Task: estimate the r2SCAN meta-GGA result for neutral V_Pt in CePtSi2 [#63].
Answer: ΔM_tot per vacancy 0.03 μ_B

Q: What does r2SCAN meta-GGA give for neutral V_Cu in Cu2SnTeSe2 [#44]?
A: The ΔM_tot per vacancy is 0.00 μ_B.

Task: estimate the r2SCAN+U result for neutral V_O in Sr2MnMoO6 [#14].
Answer: ΔM_tot per vacancy 2 μ_B

Task: estimate the r2SCAN meta-GGA result for neutral V_S in CaTm2S4 [#62] (remark: 4f moments left out).
Answer: ΔM_tot per vacancy 0.94 μ_B

Q: What does HSE06+D3 give for neutral V_S in hafnium trisulphide [#11]?
A: The ΔM_tot per vacancy is 0.00 μ_B.

Q: What does r2SCAN meta-GGA give for neutral V_Co in Co6AlSi [#123]?
A: The ΔM_tot per vacancy is -1.61 μ_B.

Task: estimate the r2SCAN meta-GGA result for neutral V_N in Li2Ta3N5 [#12].
Answer: ΔM_tot per vacancy 0.00 μ_B

Q: What does r2SCAN meta-GGA give for a neutral O vacancy in spinel Cu2GeO4 [I41/amd]?
A: The ΔM_tot per vacancy is 0.00 μ_B.

Q: What does r2SCAN meta-GGA give for a neutral O vacancy in Sc4In2O9 [P-3c1]?
A: The ΔM_tot per vacancy is 0.00 μ_B.

Task: estimate the r2SCAN meta-GGA result for neutral V_N in LuTaN2 [#194].
Answer: ΔM_tot per vacancy 0.98 μ_B

Q: What does r2SCAN+U give for neutral V_Fe in rutile iron difluoride [#136]?
A: The ΔM_tot per vacancy is 2 μ_B.

Q: What does r2SCAN+rVV10 give for neutral V_Zn in Zn2TeSe [#160]?
A: The ΔM_tot per vacancy is 0.00 μ_B.

Task: estimate the r2SCAN+rVV10 result for a neutral Bi vacancy in BiOS [I4/mmm].
Answer: ΔM_tot per vacancy 0.00 μ_B

Q: What does r2SCAN meta-GGA give for neutral V_O in Ba3In2O6 [#139]?
A: The ΔM_tot per vacancy is 0.00 μ_B.

Q: What does HSE06 hybrid DFT give for neutral V_O in cadmium pyroantimonate [#74]?
A: The ΔM_tot per vacancy is 0.00 μ_B.

Q: What does r2SCAN meta-GGA give for neutral V_Sc in Sc2PtSi [#38]?
A: The ΔM_tot per vacancy is 0.00 μ_B.